{"formula": "monoclinic Mg4ZnCdO6", "sg": "C2", "xc": "DFT-HSE06", "remark": "doubtful: it includes the strain energy of another functional's geometry", "ΔE_mix vs. C2/c Mg2ZnO3 and C2/c Mg2CdO3 [meV atom⁻¹]": 9.398}